Compound; Symmetry; Functional; Result
CdZnS2; P4/mmm; N12; incompressibility 84 GPa
Ga6AlN2Sb5; Cm; DFT (r2SCAN); volume per atom 22.8 A^3/atom